DFT results

Au5AgAl (space group P4/mmm, no. 123) by DFT (PBEsol) -> bulk modulus 141 GPa